Computed values

ordered ScPtIn1.5Ga0.5 (#8)
functional: DFT (r2SCAN)
C46: -0.5 GPa